According to r²SCAN, the recoil ejection of SiCl from the surface of slab of Si(100)-(2×1) with each dimer atom capped by one H and 3.4 caps per nm² subsequently exchanged for Cl (COM kick to SiCl along the outward normal, 3 Si-Si bonds to slab, group's Si at depth 1.96 Å from topmost atom, A_cell = 1.18 nm², T = 0 K) has a mean length of its Si-Si bonds to the surface (before the kick) of 2.37 Å, a Si-Cl bond length within the group (before the kick) of 2.07 Å and a group Bader charge q_Bader before recoil of -0.12 e.